Simulation summary

NiAs-type zirconium monotelluride(20-21) surface (space group P6_3/mmc) was studied in DFT-r2SCAN, where its surface formation energy equals 0.87 J m-2.
Measurements on BP (cubic, F-43m) find a formation enthalpy of -27.6 kcal/mol, or -0.598 eV/atom (298 K). wurtzite boron phosphide (space group P6_3mc) was studied in DFT-r2SCAN, where its formation enthalpy equals -0.47 eV/atom.